DFT results

r²SCAN predicts that a neutral Al antisite on the Ga site (Al_Ga) (site 1 of 2) in Al3As7Ga4 [P1, No. 1] (relative to the pure elements, supercell of 42 atoms) has a formation energy of -0.4 eV. HSE06 gives an Ag dopant on a Nb site (Ag_Nb) in A15 AlNb3 [Pm-3n, No. 223] (site fraction 1/24) a substitution energy E_sub of 0.1 eV. r²SCAN predicts that the (10-10) surface of SrAl [P63/mmc] (7.7 Å film) has a surface energy of 0.8 J/m². HSE06 gives GaIr2Zn [Cmmm, No. 65] an average volume per atom of 14 Å³/atom. HSE12s gives a vanadium dopant on a Si site in CdNa2Se4Si [I-4, No. 82] (site fraction 1/4) a computed largest energy gap near the Fermi level of 2.329 eV, a computed electronic gap between occupied and empty levels of 2.329 eV, a total magnetization of the cell of 1 μB and a highest spin moment of any atom of 1.208 μB. PBEsol predicts that Mg2ZnSnSe4 [I-42m] has an average high-frequency dielectric constant of 7.431 and a directionally averaged long-wavelength refractive index of 2.726. LDA gives a B dopant on an As site (B_As) (6-fold site) in As2Se3 [C2/m, No. 12] (site fraction 1/12) a computed largest energy gap near the Fermi level of 0.642 eV and a computed electronic gap between occupied and empty levels of 0.642 eV. When undoped As2Se3 (amorphous) is measured, the optical gap is 1.77 eV. PBEsol gives a (001)-cut slab of N3Sc2Zr (approximately 10 Å thick, {110} in cubic notation) a work function φ of 2.4 eV.